Calculated properties

- bare Ru(10-10), reaction HfCl4 → HfCl3* + Cl* at a full inhibitor layer of (dimethylamino)trimethylsilane (bound by SiMe3(NMe2) → SiC5H14N* + ½ H2; 2.2 per nm²), 0.92 nm² cell: r2SCAN+rVV10 (remark: r2SCAN+rVV10's magnetism here may be an artefact) Bader charge of the reacting Hf atom at the transition state 2.04 e, Bader charge of the reacting Cl atom at the transition state -0.52 e